Ag2Ge4As5P (P1) by r²SCAN -> energy relative to the composition-weighted average of AgGe2P3 and AgGe2As3 in their Cc forms 3.224 meV atom⁻¹